{"compound": "Be2H4BNO3F2", "space_group": "R3", "system": "Sn substituting for B, 1 in 4", "method": "r2SCAN+D3(BJ)", "energy of substitution [eV]": 5.29}